Calculated properties

Formula	Symmetry	Case	Theory	Remark	Result
nitrogen substituting for oxygen in amorphous gallium zinc oxide with Ga:Zn = 1:1	-	fourfold O site in the pristine host, with Ga at 1.89 Å and Zn at 1.94, 1.97 and 2.05 Å	HISS	a learned potential made the glass; not checked against measurements, and a related check on crystals missed; a single hole may be bound too weakly; one site in one model	effective correlation energy U -0.08 eV
Au_2 cluster on the clean wurtzite ZnO(101̄0) surface	-	energetically preferred 3D or upright adsorption geometry	r2SCAN+rVV10	-	shortest Au-Au distance within the cluster 2.47 Å; shortest distance to a surface O atom 2.14 Å; net Bader charge on the cluster -0.10 e; net Hirshfeld spin moment on the cluster 0.0 μB; adhesion energy against the free cluster frozen in this shape (positive if bound) 1.92 eV
HexSH adsorbed on TiN(111), with a full layer of O in the places of the next N, and H on one O in three	-	undissociated, 0.62 molecules/nm²	r2SCAN+rVV10	an idealized termination	shortest hydrogen bond (O-H···S, from the surface's H to the acceptor) 2.16 Å
gas-phase dissociative electron attachment e⁻ + Si(NMe2)2(OiPr) → Si(NMe2)2 + OiPr⁻	-	-	PBE0-D3(BJ)//ωB97X-D3(BJ)	not checked against measurements	thermochemical threshold energy at 0 K 1.33 eV
indium antimonide	-	point defect Nᵢ, under the most favourable growth conditions for the dopant, Δμ_N = -1.03 eV relative to the elemental phase	r2SCAN+rVV10 with HSE06 band edges	an unsure finite-size correction; a lower state may be missing; not checked against measurements	formation energy with Fermi level at valence band top (charge +1) 3.72 eV; formation energy with Fermi level at valence band top (charge 0) 3.87 eV; formation energy with Fermi level at valence band top (charge -1) 4.47 eV; formation energy with Fermi level in mid gap 3.87 eV
TiSi	Pnma	free-standing 0.56 nm diameter [010] nanowire, 6 atoms per repeat, as Ti3Si3, 300 K, current along the wire	r²SCAN	not checked against measurements; magnetic here, unlike the bulk, perhaps spuriously	ballistic conductance 0.973 G₀; ballistic conductance per cross-sectional area 0.309 ×10¹⁵ S/m²; ratio to the bulk's ballistic conductance per area 1.23; ratio to the bulk's conductivity (at the same constant relaxation time) 0.671; share of the ballistic conductance in the majority spin channel 0.0 %
hexagonal silicon carbide	No. 186	90° 1/3⟨1-100⟩ partial dislocation on the basal plane, 4H polytype, Burgers vector 1/3⟨1-100⟩, line along ⟨11-20⟩, glide plane (0001), core structure: glide set, with the double-period reconstruction, dipole array with cores 19 Å apart	HSE06 on r2SCAN geometries	this method missed its lab check	highest filled level above the bulk valence band (over both cores, with a bulk gap of 3.14 eV) 0.49 eV; lowest empty level above the bulk valence band (over both cores, with a bulk gap of 3.14 eV) 2.91 eV
hexagonal rhenium nitride (Re₃N)	No. 187	-	PBEsol	not checked against measurements	Fermi surface area summed over both spins 36.6 Å⁻²; mean Fermi velocity 6.61 ×10⁵ m/s; density of states at the Fermi level 0.426 states/(eV atom)
reaction EtCpH* → (EtCp)* + H* on Al/Ni-terminated NiAl(110)	-	EtCpH: 1-ethylcyclopentadiene	optB88-vdW//rev-vdW-DF2	the same calculation in rev-vdW-DF2 missed its lab check	activation barrier from the adsorbed reactant 0.51 eV; energy of the transition state relative to the gas-phase reactant -0.27 eV
aqueous reaction with reactants H₂O and Si(OH)(OSiH₃)₃ and products SiH₃(OH) and Si(OH)₂(OSiH₃)₂	-	undissociated solutes at 1 mol L⁻¹ in pure water, no explicit solvent molecules	DLPNO-CCSD(T)/CBS//B3LYP-D4 plus ωB97M-V/SMD solvation	checked against only a few measurements	Gibbs energy of reaction at 25 °C 6.0 kJ/mol
O-precovered Ru(0001) (0.25 ML, hcp sites, 2×2)	-	O atom (in CO; bonded to C) of the adsorbed product of the step Ru(dmbd)(CO)3 → Ru(dmbd)(CO)2* + CO* (dmbd = 2,3-dimethylbutadiene), adsorbate coverage of 0.99 per nm²	PBEsol ΔSCF on r2SCAN+rVV10 geometries	not checked against measurements; the product may have lower forms	core-level O 1s binding-energy shift (relative to O bonded to C in gaseous Ru(dmbd)(CO)3, after adding the adsorbate-free surface's work function) -1.90 eV
NbSi₂(s) formation via NbI₅(g) + 9/2 SiH₃CH₃(g) → NbSi₂(s) + 5/2 SiI₂(g) + 27/4 H₂(g) + 9/2 CH₃(g)	-	-	ωB97M(2) with measured sublimation enthalpies and rev-vdW-DF2's formation energy of the solid	the same calculation in ωB97M-V missed its lab check	reaction enthalpy at 298 K 10.65 eV
gaseous SnMe3(Me-amd)⁺	-	doublet, cation of: (N,N'-dimethylacetamidinato)trimethyltin	ωB97X-D3(BJ)	-	smallest C-Sn-N angle 80 degrees; largest C-Sn-N angle 147 degrees; N-Sn-N angle 49 degrees
gas-phase ligand exchange between TaBr₅ and BH₃ to form TaHBr₄ and BH₂Br	-	-	collision-limit rate theory on ωB97M-V//ωB97X-D3(BJ)	not checked against measurements; no saddle was found, and the real rate may be far lower	log10 of an upper bound on the rate constant in cm³ molecule⁻¹ s⁻¹ (100 °C, high-pressure limit) -10.8; log10 of an upper bound on the rate constant in cm³ molecule⁻¹ s⁻¹ (200 °C, high-pressure limit) -10.2; log10 of an upper bound on the rate constant in cm³ molecule⁻¹ s⁻¹ (300 °C, high-pressure limit) -9.8; log10 of an upper bound on the rate constant in cm³ molecule⁻¹ s⁻¹ (400 °C, high-pressure limit) -9.6
a-InGaZnO (In:Ga:Zn = 1:1:4)	-	O atom (bonded to 2 Ga and 1 Zn; to 2 Ga and 2 Zn without the defect; 3.69 Å from the defect) at an O vacancy (charge +2; the missing O was bonded to 1 In, 1 Ga and 2 Zn; nearest metals Ga at 2.0 Å, Zn at 2.1 Å, Zn at 2.6 Å, In at 2.7 Å and Zn at 3.2 Å)	LAK on r2SCAN geometries	such values missed their lab check; a learned potential made the glass; includes a lasting rearrangement of the glass	quadrupole coupling C_Q of ¹⁷O 4.60 MHz
amorphous indium-gallium oxide (1:1 In:Ga)	-	O atom (neighbours Ga at 1.90 Å (which has 4 O), Ga at 1.92 Å (5 O), In at 2.07 Å (5 O)), melt-quench model no. 1, without defects	r²SCAN	not checked against measurements; a learned potential made the glass	initial-state O 1s binding-energy shift (relative to its element's mean in the defect-free film) -0.07 eV
freestanding (001)-oriented ZrO₂ thin film 6 cation layers thick, cut from the ferroelectric orthorhombic Pca2_1 phase	-	polarization along c, 1 OH⁻ adsorbed on the positive surface and 1 H⁺ on the negative surface per 27 Å² cell	HSE06 on r2SCAN+rVV10 geometries	not checked against measurements; sensitive to the arrangement of H	vacuum level at the polarization's positive face minus that at its negative face 0.02 eV
a-Ta₂O₅ (4.7 OH/nm²)	-	reaction Hf(OiPr)4 → Hf(OiPr)3* + OiPr* (Hf(OiPr)4 = tetraisopropoxohafnium), lateral cell area: 1.27 nm²	optB88-vdW//r2SCAN+rVV10	not checked against measurements; one patch of a glass that a learned potential made; the slab has a lower form	reaction energy (from the separated reactants to the adsorbed products) -3.22 eV
dried amorphous SiO2, with strained, exposed Si and 1.4 free OH per nm²	-	reaction O-H* + AsH3 → O-AsH2* + H2, 1.45 nm² cell, gas at 10 Pa	transition-state theory on HSE06-D3(BJ)//r2SCAN+rVV10	r2SCAN+rVV10 missed its lab check on sticking probabilities; one patch of a glass that a learned potential made; the slab has a lower form; with estimated vibrations	log10 of the rate constant of the reaction from the adsorbed state in s⁻¹ (250 °C) -12.8
Si dangling bond (backed by two Ge and one O) with added S near the interface of HfO2/SiO2 on Si0.75Ge0.25(001) strained to Si	-	0.4 Å into the Si₀.₇₅Ge₀.₂₅ from interface 4, lower (001) face of Si₀.₇₅Ge₀.₂₅ against SiO₂	r²SCAN	one site in one model; the site was built around H, so may be tight; a lower structure may be missing; not checked against measurements	binding energy (positive if bound) relative to a free S atom (charge -1 before and after) 4.93 eV; binding energy (positive if bound) relative to a free S atom (Fermi level at the VBM of Si0.75Ge0.25) 4.45 eV; binding energy (positive if bound) relative to a free S atom (Fermi level at mid-gap of Si0.75Ge0.25) 4.74 eV; binding energy (positive if bound) relative to a free S atom (Fermi level at the CBM of Si0.75Ge0.25) 4.93 eV
rutile phase of TiO₂	-	(100) film clamped to the lattice of RuO2, space group Pnn2	r2SCAN+rVV10	not checked against measurements	mean bond length of Ti 1.946 Å; shortest bond of Ti 1.875 Å; effective coordination number of Ti 5.5; largest displacement of Ti from its ideal site 0.16 Å; largest displacement of O from its ideal site 0.02 Å
the reaction CH3CH2CH2CH2* → CH3CH2CH2CH* + H* on tetragonal WSi2(112)	-	-	non-spin-polarized r2SCAN+rVV10//rev-vdW-DF2	the same calculation in rev-vdW-DF2 missed its lab check; these minima needn't be the lowest	forward barrier from the local minimum just before the transition state 1.453 eV; reverse barrier from the local minimum just after the transition state 0.110 eV
CH₃CHC(C)O(a) → CH₂CHC(C)O(a) + H(a) on the Mo(321) facet	-	-	RPBE//rev-vdW-DF2	-	activation barrier from the adsorbed reactant 0.48 eV
otherwise unpassivated Si(001)-(2×1)	-	reaction SiHCl* → SiCl* + H* (decomposition of an adsorbed fragment; the group's H moves to a surface Si atom that is two bonds from its site) bridging the two atoms of one dimer (Si and Si), 2.36 nm² slab cell	rev-vdW-DF2//r2SCAN+rVV10	r2SCAN+rVV10 missed its lab check on barriers; the path was followed in a higher electronic state	activation barrier 0.90 eV; reverse barrier 0.92 eV